Relaxed structures from a DFT study of these cases:
- C on O's site with added H near the interface of amorphous Al2O3 on amorphous InGaZn4O7
- C on O's site near the interface of amorphous Al2O3 on amorphous InGaZn4O7

They can include metastable forms and reference structures, such as a clean host or a free molecule. Learned potentials proposed many of the starting structures, and made any amorphous part.

A periodic cell (Al52CGa11HIn11O154Zn44, net moment 1 μB), relaxed in r2SCAN:
274
Lattice="11 0 0 0 11 0 0 0 25.5228" pbc="T T T"
Al 3.621 1.343 0.011
Zn 3.561 4.417 0.044
O 5.57 3.976 0.15
Zn 0.553 1.33 0.196
O 8.52 7.636 0.248
Al 10.643 4.587 0.332
Zn 5.043 8.597 0.335
Zn 2.209 6.971 0.378
Ga 6.645 0.48 0.51
In 7.353 5.704 0.543
Zn 10.505 7.912 0.472
O 7.001 9.706 0.548
O 3.182 8.833 0.768
Zn 8.62 2.301 1.392
O 2.955 5.601 1.431
O 5.957 7.156 1.378
O 3.985 1.847 1.669
O 10.421 1.565 1.815
O 7.774 4.033 2.006
O 6.889 1.378 2.104
O 10.79 4.496 2.136
O 0.839 7.59 2.115
In 7.705 8.456 2.1
In 5.698 3.183 2.274
Zn 4.418 6.51 2.4
Zn 1.339 5.698 2.621
Zn 2.354 8.898 2.624
O 9.552 9.387 2.843
Zn 10.776 10.884 2.782
O 1.701 10.691 2.885
Ga 3.066 0.937 3.026
O 8.365 6.765 3.149
Zn 0.359 2.726 3.155
O 4.823 4.837 3.283
In 9.032 4.713 3.59
Zn 10.539 7.787 3.627
O 3.766 7.917 3.606
O 6.942 9.659 3.595
O 2.186 2.424 3.759
O 4.407 10.994 3.839
Zn 6.313 0.655 3.869
O 5.534 2.524 4.375
O 2.02 5.437 4.442
Zn 5.256 8.974 4.402
Ga 8.653 10.059 4.518
O 10.249 3.266 4.71
In 3.443 3.789 4.703
O 10.302 0.143 4.766
Zn 5.705 5.685 4.792
O 10.116 6.162 4.9
O 0.938 8.355 4.943
O 7.568 4.973 5.145
Ga 8.088 6.938 5.053
Zn 2.619 7.29 5.104
O 7.714 0.457 5.352
O 6.287 7.382 5.384
Zn 0.915 10.271 5.441
O 8.976 8.531 5.505
Zn 4.301 0.486 5.731
In 0.453 4.759 5.742
Zn 9.476 1.588 5.907
O 4.683 4.638 6.11
O 2.452 0.216 6.202
In 6.499 3.26 6.19
O 5.172 9.765 6.185
O 1.926 3.515 6.63
In 10.725 7.825 6.685
O 3.325 7.762 6.839
Zn 6.689 10.853 6.926
O 5.407 1.494 7.02
Zn 1.581 1.62 7.111
O 8.235 2.479 7.154
Zn 5.403 8.138 7.181
H 8.284 6.483 7.296
O 0.796 6.028 7.435
O 0.74 9.504 7.434
Zn 2.817 9.596 7.453
O 10.735 1.484 7.594
C 9.021 7.092 7.845
Zn 4.74 5.14 7.984
O 6.297 4.061 8.246
Zn 2.452 6.806 8.25
Zn 9.75 2.895 8.546
Ga 2.009 3.893 8.489
O 5.639 6.804 8.54
O 6.756 9.773 8.503
Zn 4.269 1.221 8.571
Zn 0.031 10.829 8.658
Zn 7.037 2.353 8.793
O 2.604 2.171 8.907
O 3.844 10.349 8.92
Zn 10.341 5.758 8.951
Zn 7.252 5.602 9.102
O 3.19 5.123 9.151
In 8.286 8.579 9.211
O 8.847 4.522 9.344
O 0.439 4.008 9.422
O 9.536 10.171 9.767
O 5.712 1.438 9.939
O 2.441 7.756 9.873
O 8.605 2.076 10.079
Zn 5.713 10.314 10.128
O 1.181 0.005 10.253
O 10.557 7.049 10.381
Zn 5.488 7.354 10.398
O 7.489 7.091 10.545
In 2.864 9.667 10.693
Ga 8.603 0.418 10.873
In 2.153 1.744 10.976
Ga 8.467 3.685 11.129
Ga 1.192 7.28 11.113
Zn 3.511 5.12 11.228
O 6.639 3.957 11.315
O 4.78 8.911 11.274
Ga 5.446 2.517 11.391
Zn 0.441 4.45 11.382
Zn 10.815 10.004 11.432
O 7.207 10.415 11.395
O 3.746 3.215 11.573
Zn 9.04 6.964 11.739
O 3.501 0.369 11.815
O 9.632 4.926 11.871
O 4.954 6.179 11.946
O 1.774 5.773 12.087
O 1.251 8.854 12.064
O 9.833 0.465 12.223
O 0.76 2.71 12.185
Zn 6.508 5.362 12.748
O 9.439 8.673 12.658
O 8.456 2.639 12.875
Zn 4.752 7.875 12.988
Zn 7.771 9.584 13.035
O 5.661 1.649 13.119
Ga 10.209 2.034 13.162
Al 4.148 0.558 13.415
O 8.03 6.256 13.621
Zn 0.046 8.595 13.698
Zn 9.686 5.307 13.811
O 3.033 7.548 13.89
Zn 4.322 3.294 14.008
Al 2.038 6.082 14.034
Ga 7.121 2.448 14.113
O 6.357 8.333 14.106
Zn 1.612 2.687 14.15
O 2.733 4.433 14.249
O 0.249 6.677 14.239
O 3.235 1.675 14.322
O 6.194 4.103 14.309
O 4.245 9.999 14.321
O 0.235 1.276 14.441
O 10.502 3.728 14.401
O 7.223 10.646 14.607
O 1.256 9.641 14.845
Al 2.877 8.943 14.941
Al 7.584 7.327 14.975
Al 5.801 9.772 15.246
Al 0.381 0.011 15.562
O 7.802 1.903 15.76
O 9.052 7.834 15.852
Al 8.141 0.196 15.971
Al 5.901 4.783 16.038
O 4.358 5.706 16.003
O 1.852 6.032 16.009
O 9.725 10.433 15.953
O 4.603 3.261 16.14
Al 10.754 3.767 16.115
Al 2.986 4.428 16.145
Al 0.207 6.716 16.067
O 6.842 6.375 16.237
O 1.493 3.264 16.264
O 5.326 0.167 16.545
O 10.112 5.422 16.587
O 3.199 8.441 16.591
O 6.366 8.906 16.694
O 7.392 4.155 16.971
Al 9.74 8.978 16.968
O 0.906 0.526 17.082
Al 4.83 1.791 17.082
O 0.34 8.206 17.07
O 9.85 2.852 17.247
Al 3.489 6.503 17.382
Al 1.609 2 17.53
Al 7.951 2.536 17.526
Al 8.528 5.392 17.513
O 7.737 0.027 17.718
Al 6.411 7.468 17.79
Al 1.932 8.674 17.824
O 3.282 1.541 17.928
O 3.075 4.727 17.929
Al 6.077 10.256 17.965
O 6.155 2.332 18.196
O 5.004 6.577 18.425
O 7.765 6.606 18.572
O 2.405 7.205 18.616
O 9.476 9.439 18.668
O 1.085 2.937 18.931
O 2.221 10.044 18.854
O 8.768 1.908 19.107
Al 10.183 3.077 19.1
O 9.16 4.581 19.072
O 5.983 8.833 19.071
Al 8.932 0.145 19.238
O 5.08 0.134 19.322
Al 3.323 0.362 19.255
Al 2.495 4.184 19.474
Al 5.722 3.088 19.711
O 6.432 4.684 20.044
O 3.918 3.087 20.089
O 1.117 5.292 20.062
Al 8.175 5.621 20.132
Al 5.173 5.928 20.055
Al 9.995 8.508 20.061
O 0.72 8.415 20.157
O 10.673 0.252 20.269
Al 2.003 6.962 20.321
Al 1.181 10.147 20.427
O 9.336 6.991 20.456
Al 5.019 8.647 20.545
O 3.554 5.571 20.623
O 7.753 10.799 20.56
O 2.445 0.429 20.807
Al 6.1 0.334 20.851
O 10.506 3.029 20.947
O 3.294 8.334 20.968
O 5.881 2.056 21.143
O 5.84 7.16 21.164
Al 0.554 4.358 21.417
Al 10.734 1.427 21.673
O 9.512 9.177 21.652
O 5.29 9.976 21.653
Al 4.219 2.606 21.825
O 2.169 3.755 22.04
O 8.37 5.529 21.999
O 1.812 6.635 22.13
Al 9.026 7.279 22.179
Al 8.392 10.462 22.237
O 0.941 10.065 22.38
O 9.234 1.099 22.538
Al 3.261 5.331 22.489
Al 2.334 0.315 22.605
Al 2.955 8.063 22.738
O 3.947 1.143 22.794
O 4.678 4.061 22.78
O 1.053 1.622 22.945
O 6.83 0.304 22.993
O 10.778 4.802 22.966
Al 5.95 7.221 23.033
O 7.631 7.903 23.011
O 4.191 6.82 23.14
Al 8.947 4.562 23.314
O 10.419 7.479 23.28
O 7.539 3.356 23.362
Al 10.604 9.293 23.381
Al 5.065 10.548 23.38
Al 7.889 1.641 23.541
O 3.258 9.824 23.48
Al 0.807 6.352 23.659
Al 1.639 3.271 23.78
Al 6.015 4.186 23.918
O 8.947 9.904 23.916
O 2.263 5.093 24.083
O 6.5 5.851 24.098
O 5.747 8.841 24.076
O 1.92 7.857 24.219
Al 7.695 8.828 24.568
O 3.039 2.762 24.763
Al 2.106 9.561 24.997
O 5.052 0.395 25.078
O 0.395 3.172 25.122
O 9.034 4.731 25.099
O 0.281 9.521 25.101
O 8.006 1.468 25.265
O 2.168 0.331 25.418
O 0.316 6.15 25.431

A periodic cell (Al52CGa11HIn11O154Zn44, net moment 1 μB), relaxed in r2SCAN:
274
Lattice="11 0 0 0 11 0 0 0 25.5228" pbc="T T T"
Al 3.61 1.325 0.042
Zn 3.552 4.414 0.03
Zn 0.547 1.344 0.124
O 5.494 3.869 0.137
O 8.519 7.737 0.147
Al 10.681 4.568 0.356
Zn 2.206 6.972 0.397
Zn 5.085 8.622 0.375
Ga 6.636 0.466 0.535
Zn 10.454 7.876 0.456
In 7.568 5.817 0.627
O 6.978 9.695 0.601
O 3.205 8.849 0.771
Zn 8.593 2.346 1.386
O 2.976 5.598 1.437
O 5.981 7.163 1.411
O 10.407 1.574 1.749
O 3.95 1.77 1.725
O 6.826 1.412 2.108
O 7.749 4.011 2.064
O 10.868 4.427 2.149
O 0.882 7.58 2.08
In 5.67 3.196 2.207
In 7.671 8.371 2.206
Zn 4.447 6.5 2.408
O 8.815 6.595 2.428
Zn 1.355 5.677 2.608
Zn 2.34 8.878 2.584
Zn 10.725 10.852 2.559
O 9.533 9.377 2.837
O 1.644 10.653 2.984
Ga 3.022 0.915 3.075
Zn 0.289 2.675 3.203
O 4.846 4.802 3.262
Zn 10.461 7.692 3.484
O 6.943 9.822 3.504
In 9.042 4.869 3.567
O 3.718 7.903 3.603
Zn 6.199 0.682 3.832
O 2.138 2.382 3.837
O 4.317 10.86 3.939
Zn 5.258 8.938 4.268
O 5.27 2.444 4.42
O 6.582 7.313 4.448
Ga 8.646 10.298 4.374
O 2.01 5.463 4.459
O 10.269 0.366 4.578
O 10.206 3.353 4.743
In 3.438 3.83 4.654
Zn 5.839 5.646 4.744
O 10.095 6.235 4.9
O 0.81 8.398 4.889
Zn 2.523 7.363 5.079
Zn 0.869 10.335 5.058
O 7.541 4.564 5.168
O 7.642 0.659 5.271
O 8.838 8.999 5.637
Zn 4.145 0.46 5.732
In 0.428 4.817 5.745
Zn 9.409 1.714 5.856
H 7.975 5.069 5.879
Ga 7.299 7.989 6.02
O 4.722 4.711 6.052
O 2.298 0.128 6.17
In 6.307 3.022 6.226
O 5.841 9.256 6.175
In 10.408 7.839 6.499
O 1.888 3.558 6.658
O 3.134 7.839 6.849
Zn 6.832 10.896 6.936
O 5.282 1.247 7.013
Zn 1.512 1.639 7.011
O 8.095 2.351 7.246
O 0.467 6.146 7.448
C 8.234 7.058 7.478
O 0.374 9.404 7.501
Zn 2.278 9.535 7.465
O 10.681 1.509 7.552
Zn 4.926 8.632 7.81
Zn 4.725 5.281 7.917
O 6.202 4.025 8.195
Zn 2.242 6.776 8.199
Zn 7.447 5.529 8.418
Ga 2.065 3.787 8.528
O 5.512 6.932 8.534
Zn 4.237 0.99 8.637
Zn 9.706 2.838 8.569
O 6.785 9.94 8.639
Zn 10.898 10.868 8.642
O 3.763 10.074 8.663
O 2.61 2.042 8.847
Zn 6.997 2.382 8.911
O 3.145 5.145 9.069
Zn 10.355 5.66 9.062
In 8.357 8.574 9.092
O 8.838 4.472 9.326
O 0.495 3.943 9.469
O 2.398 7.706 9.841
O 9.484 10.182 9.833
O 5.65 1.396 9.96
O 8.592 2.077 10.127
O 1.22 10.942 10.155
O 10.511 7.104 10.317
Zn 5.65 7.241 10.424
Zn 5.898 10.322 10.365
O 7.573 7.34 10.568
In 2.904 9.595 10.636
Ga 8.638 0.453 10.978
In 2.119 1.695 10.955
Ga 8.444 3.716 11.13
Ga 1.15 7.268 11.093
Zn 3.51 5.142 11.177
O 4.832 8.889 11.212
Ga 5.385 2.517 11.4
O 3.681 3.212 11.439
O 6.615 3.916 11.354
Zn 0.471 4.412 11.427
Zn 10.847 9.976 11.396
Zn 9.037 7.01 11.75
O 7.208 10.655 11.691
O 3.518 0.325 11.76
O 9.646 4.943 11.844
O 4.968 6.167 11.953
O 1.282 8.84 12.041
O 1.771 5.779 12.076
O 9.978 0.495 12.207
O 0.793 2.685 12.213
O 9.497 8.698 12.688
Zn 6.494 5.322 12.791
O 8.472 2.626 12.888
Zn 4.781 7.887 12.971
O 5.612 1.686 13.141
Zn 7.841 9.563 13.126
Ga 10.227 2.051 13.196
Al 4.135 0.532 13.386
O 8.029 6.262 13.612
Zn 0.106 8.617 13.708
Zn 9.704 5.342 13.795
O 3.059 7.55 13.884
Al 2.065 6.079 14.036
Ga 7.133 2.427 14.121
Zn 4.342 3.24 14.1
O 6.375 8.342 14.114
Zn 1.62 2.699 14.161
O 2.768 4.427 14.245
O 0.273 6.691 14.235
O 3.2 1.635 14.283
O 6.221 4.088 14.348
O 4.27 9.993 14.312
O 10.529 3.771 14.39
O 0.202 1.326 14.527
O 7.239 10.657 14.654
O 1.296 9.675 14.842
Al 2.904 8.941 14.947
Al 7.59 7.321 14.988
Al 5.814 9.782 15.272
Al 0.398 0.019 15.591
O 7.819 1.909 15.779
O 9.06 7.829 15.856
Al 8.167 0.204 16.005
O 4.37 5.69 16.021
O 1.865 6.02 15.998
O 9.745 10.426 15.972
Al 10.77 3.768 16.112
Al 5.923 4.786 16.065
Al 0.227 6.714 16.064
O 4.603 3.237 16.157
Al 2.988 4.432 16.16
O 6.834 6.382 16.241
O 1.509 3.263 16.271
O 5.327 0.159 16.568
O 10.136 5.425 16.597
O 3.217 8.434 16.594
O 6.377 8.903 16.713
O 7.413 4.168 16.996
Al 9.752 8.966 16.98
O 0.923 0.526 17.112
Al 4.846 1.781 17.119
O 0.362 8.206 17.061
O 9.863 2.869 17.255
Al 3.52 6.492 17.411
Al 1.626 2.003 17.549
Al 7.97 2.546 17.541
Al 8.57 5.384 17.547
O 7.748 0.021 17.74
Al 6.43 7.464 17.807
Al 1.952 8.668 17.831
O 3.084 4.724 17.943
O 3.295 1.54 17.953
Al 6.09 10.249 17.991
O 6.175 2.34 18.209
O 5.031 6.56 18.442
O 7.793 6.608 18.579
O 2.426 7.202 18.625
O 9.49 9.428 18.678
O 1.1 2.943 18.943
O 2.241 10.034 18.863
O 8.79 1.907 19.109
Al 10.205 3.076 19.114
O 9.182 4.582 19.101
O 5.989 8.824 19.09
O 5.099 0.142 19.336
Al 8.949 0.143 19.252
Al 3.338 0.352 19.271
Al 2.516 4.187 19.499
Al 5.746 3.09 19.729
O 3.945 3.093 20.108
O 6.457 4.686 20.057
O 1.132 5.3 20.067
Al 5.192 5.923 20.08
Al 10.005 8.5 20.077
Al 8.187 5.622 20.16
O 0.732 8.411 20.159
O 10.679 0.254 20.274
Al 2.019 6.965 20.334
Al 1.186 10.144 20.436
O 9.347 6.986 20.481
O 3.568 5.568 20.634
Al 5.037 8.637 20.574
O 7.761 10.8 20.564
O 2.447 0.425 20.811
Al 6.112 0.337 20.879
O 10.525 3.031 20.955
O 3.308 8.326 20.983
O 5.91 2.063 21.159
O 5.852 7.149 21.189
Al 0.563 4.37 21.423
Al 10.739 1.429 21.682
O 9.524 9.185 21.657
O 5.288 9.98 21.664
Al 4.257 2.616 21.848
O 2.179 3.758 22.039
O 8.36 5.541 22.032
O 1.828 6.635 22.143
Al 9.023 7.29 22.203
Al 8.403 10.472 22.237
O 0.943 10.068 22.385
O 9.231 1.121 22.537
Al 3.28 5.33 22.504
Al 2.345 0.313 22.604
O 3.956 1.145 22.792
O 4.703 4.074 22.807
Al 2.971 8.058 22.756
O 6.83 0.309 22.991
O 1.062 1.614 22.952
O 10.779 4.823 22.958
O 7.622 7.946 22.996
Al 5.971 7.212 23.079
O 4.208 6.816 23.161
Al 8.957 4.563 23.337
O 10.428 7.488 23.29
O 7.547 3.363 23.393
Al 10.605 9.302 23.397
Al 5.064 10.55 23.394
O 3.255 9.83 23.487
Al 7.888 1.644 23.559
Al 0.811 6.352 23.666
Al 1.653 3.266 23.772
O 8.954 9.944 23.911
Al 6.033 4.204 23.981
O 2.274 5.084 24.085
O 5.744 8.857 24.09
O 6.532 5.865 24.193
O 1.932 7.852 24.233
Al 7.681 8.885 24.565
O 3.011 2.734 24.79
Al 2.108 9.553 25.005
O 5.045 0.398 25.088
O 0.391 3.174 25.081
O 9.072 4.695 25.124
O 0.282 9.515 25.117
O 7.994 1.453 25.285
O 0.325 6.136 25.433
O 2.157 0.312 25.462

A periodic cell (Al52CGa11HIn11O154Zn44, charge +1), relaxed in r2SCAN:
274
Lattice="11 0 0 0 11 0 0 0 25.5228" pbc="T T T"
Al 3.607 1.349 0.036
Zn 3.567 4.411 0.036
Zn 0.55 1.345 0.141
O 8.541 7.757 0.127
O 5.525 3.922 0.162
Al 10.679 4.583 0.341
Zn 2.238 6.989 0.425
Zn 10.474 7.892 0.389
Zn 5.093 8.626 0.363
Ga 6.627 0.473 0.499
In 7.508 5.792 0.612
O 6.995 9.71 0.581
O 3.223 8.863 0.777
Zn 8.604 2.261 1.393
O 5.967 7.198 1.412
O 3.003 5.591 1.454
O 3.932 1.866 1.7
O 10.428 1.553 1.787
O 7.746 3.899 2.036
O 6.831 1.343 2.104
O 10.882 4.443 2.135
O 0.98 7.605 2.137
In 7.747 8.396 2.115
In 5.68 3.159 2.256
Zn 4.489 6.468 2.42
O 8.587 6.489 2.376
Zn 1.387 5.682 2.616
Zn 2.522 8.914 2.628
Zn 10.738 10.844 2.618
O 9.591 9.317 2.911
O 1.683 10.659 2.999
Ga 3.077 0.951 3.069
Zn 0.327 2.71 3.192
O 4.865 4.801 3.349
In 9.052 4.785 3.444
Zn 10.668 7.788 3.571
O 7.034 9.68 3.593
O 3.839 7.86 3.674
Zn 6.24 0.562 3.793
O 4.358 10.851 3.78
O 2.14 2.378 3.863
O 5.299 2.388 4.39
Zn 5.442 8.767 4.426
O 1.945 5.486 4.501
Ga 8.695 10.161 4.5
O 10.314 0.271 4.652
O 10.235 3.392 4.725
In 3.394 3.84 4.69
O 9.921 6.343 4.762
O 6.69 7.199 4.839
Zn 5.85 5.559 4.859
O 0.917 8.447 5.015
Zn 1.066 10.407 4.989
O 7.595 4.401 5.127
Zn 2.606 7.338 5.129
O 7.704 0.591 5.312
Zn 4.353 0.298 5.685
Ga 8.307 7.12 5.654
Zn 9.444 1.686 5.829
In 0.292 4.947 5.808
O 8.939 8.873 5.816
H 8.186 4.51 5.892
O 2.456 0.21 6.123
O 4.728 4.565 6.14
O 5.399 9.675 6.126
In 6.326 2.956 6.192
O 1.811 3.624 6.648
Zn 1.533 1.696 6.798
O 3.32 7.888 6.843
In 10.749 8.15 6.796
Zn 6.849 10.789 6.907
O 5.377 1.31 7.081
O 8.179 2.439 7.263
O 9.503 5.162 7.416
C 8.632 6.235 7.408
O 0.847 6.359 7.365
Zn 2.656 9.662 7.426
O 10.754 1.539 7.483
Zn 5.167 8.552 7.66
O 0.789 9.588 7.732
Zn 4.694 5.088 8.012
O 6.343 4.142 8.331
Zn 2.574 6.863 8.264
Zn 9.753 2.914 8.433
Ga 1.974 3.779 8.504
O 6.879 9.656 8.509
Zn 4.215 1.095 8.608
O 5.399 6.863 8.569
Zn 0.071 0.044 8.701
Zn 7.171 5.893 8.697
O 3.963 10.15 8.83
O 2.569 2.086 8.904
Zn 6.977 2.415 8.877
Zn 10.702 5.846 8.901
In 8.604 8.473 8.935
O 3.094 5.074 9.14
O 0.3 3.992 9.344
O 9.541 10.257 9.714
O 5.685 1.405 9.937
O 2.514 7.681 9.966
O 8.658 2.274 10.081
Zn 5.897 10.264 10.178
O 10.538 7.042 10.35
O 7.574 7.155 10.322
O 1.262 10.989 10.272
Zn 5.58 7.322 10.456
In 2.938 9.626 10.678
Ga 8.659 0.498 10.812
In 2.166 1.718 11.027
Ga 1.185 7.275 11.139
Zn 3.494 5.114 11.23
O 4.881 8.924 11.29
Ga 5.357 2.406 11.441
O 6.551 3.853 11.422
Zn 0.371 4.409 11.366
Zn 10.832 10.008 11.373
O 3.697 3.194 11.531
Ga 8.325 3.504 11.459
O 7.218 10.697 11.509
O 9.501 4.871 11.673
Zn 8.936 7.026 11.698
O 3.565 0.343 11.804
O 4.953 6.173 11.957
O 1.239 8.858 12.049
O 9.929 0.543 12.116
O 1.71 5.723 12.062
O 0.757 2.72 12.188
O 9.418 8.726 12.598
Zn 6.425 5.309 12.829
O 8.433 2.518 13.033
Zn 4.763 7.885 13.015
Zn 7.785 9.678 13.042
O 5.6 1.627 13.197
Ga 10.243 2.012 13.201
Al 4.115 0.505 13.449
O 8.025 6.265 13.539
Zn 9.697 5.332 13.713
Zn 0.019 8.629 13.674
O 3.011 7.525 13.855
Al 2.003 6.058 14.021
Zn 4.312 3.236 14.113
O 6.403 8.371 14.086
Ga 7.046 2.363 14.232
Zn 1.61 2.701 14.17
O 2.748 4.42 14.225
O 0.197 6.692 14.151
O 3.179 1.623 14.321
O 4.243 9.953 14.345
O 10.491 3.754 14.353
O 6.204 4.073 14.364
O 0.236 1.269 14.481
O 7.22 10.706 14.629
O 1.25 9.626 14.845
Al 7.608 7.327 14.946
Al 2.862 8.893 14.953
Al 5.816 9.783 15.269
Al 0.384 10.992 15.594
O 7.797 1.898 15.843
O 9.116 7.811 15.795
O 1.753 5.994 15.917
Al 8.14 0.191 16.031
O 4.327 5.707 16.002
Al 0.126 6.744 15.999
O 9.717 10.416 15.962
Al 10.744 3.786 16.09
Al 2.934 4.465 16.143
Al 5.89 4.8 16.075
O 1.479 3.261 16.246
O 4.596 3.251 16.166
O 6.813 6.401 16.186
O 10.084 5.424 16.549
O 5.33 0.166 16.562
O 3.191 8.385 16.595
O 6.425 8.919 16.696
O 7.381 4.184 17.005
Al 9.741 8.959 16.979
O 0.891 0.535 17.105
Al 4.838 1.79 17.13
O 0.342 8.19 17.063
O 9.846 2.892 17.246
Al 3.543 6.504 17.431
Al 1.611 2.007 17.535
Al 8.568 5.368 17.55
Al 7.955 2.566 17.569
O 7.738 0.012 17.76
Al 6.436 7.467 17.786
Al 1.926 8.643 17.845
O 3.279 1.541 17.94
O 3.043 4.75 17.919
Al 6.082 10.257 17.997
O 6.167 2.347 18.222
O 5.061 6.521 18.42
O 7.809 6.624 18.546
O 2.445 7.197 18.64
O 9.482 9.427 18.67
O 2.234 10.033 18.84
O 1.095 2.956 18.924
O 8.793 1.913 19.108
Al 10.209 3.083 19.11
O 9.178 4.585 19.099
O 5.939 8.813 19.059
O 5.093 0.15 19.331
Al 8.946 0.146 19.255
Al 3.33 0.35 19.257
Al 2.504 4.199 19.484
Al 5.741 3.107 19.736
O 3.939 3.119 20.093
O 6.468 4.699 20.061
O 1.132 5.305 20.075
Al 5.198 5.932 20.084
O 0.732 8.413 20.133
Al 10.004 8.503 20.067
Al 8.188 5.63 20.16
O 10.673 0.258 20.262
Al 2.024 6.968 20.346
Al 1.183 10.147 20.422
O 9.339 6.995 20.474
O 3.57 5.587 20.633
Al 5.02 8.651 20.569
O 7.749 10.798 20.556
O 2.438 0.434 20.792
Al 6.105 0.354 20.884
O 10.534 3.038 20.948
O 3.295 8.343 20.987
O 5.894 2.079 21.16
O 5.851 7.169 21.178
Al 0.57 4.372 21.431
O 9.533 9.191 21.648
Al 10.739 1.435 21.673
O 5.277 9.991 21.656
Al 4.23 2.638 21.843
O 2.193 3.759 22.042
O 8.377 5.546 22.03
O 1.829 6.646 22.151
Al 9.032 7.294 22.201
Al 8.402 10.477 22.224
O 0.948 10.07 22.363
O 9.224 1.13 22.515
Al 3.286 5.344 22.511
Al 2.342 0.32 22.587
O 3.948 1.152 22.773
O 4.705 4.088 22.804
Al 2.968 8.074 22.763
O 1.058 1.618 22.947
O 6.824 0.321 22.977
O 10.793 4.819 22.972
O 7.627 7.96 22.98
Al 5.971 7.232 23.067
O 4.21 6.834 23.156
Al 8.96 4.57 23.339
O 10.437 7.497 23.294
O 7.547 3.375 23.392
Al 10.61 9.317 23.375
Al 5.054 10.564 23.384
Al 7.886 1.655 23.541
O 3.248 9.846 23.491
Al 0.828 6.361 23.679
Al 1.65 3.275 23.773
O 8.961 9.958 23.894
Al 6.033 4.216 23.978
O 2.276 5.095 24.091
O 5.749 8.875 24.079
O 6.532 5.881 24.172
O 1.944 7.859 24.253
Al 7.69 8.899 24.543
O 3.027 2.748 24.759
Al 2.116 9.569 25.017
O 5.033 0.412 25.078
O 0.398 3.175 25.096
O 9.073 4.724 25.118
O 0.289 9.537 25.101
O 7.999 1.446 25.263
O 2.164 0.323 25.494
O 0.344 6.157 25.456
